Simulation summary

According to r2SCAN+rVV10, the reaction HfCp(NMe2)3 → C11H22HfN3* + H* (by C-H scission; HfCp(NMe2)3 = (cyclopentadienyl)tris(dimethylamido)hafnium) at a full inhibitor layer of butylamine (bound by BuNH2 → C4H10N* + ½ H2; 2.5 per nm²), less one molecule per cell, on clean Ru(0001) (1.57 nm² of surface per supercell) (remark: an unconfirmed saddle) has a Bader charge of the reacting Ru atom at the transition state of 0.05 e, a Bader charge of the reacting C atom at the transition state of -0.31 e and a Bader charge of the reacting H atom at the transition state of -0.01 e.